Calculated properties

La3Ag3Al2 (Cmcm, #63) / r2SCAN / atomic volume: 25.4 Å³/atom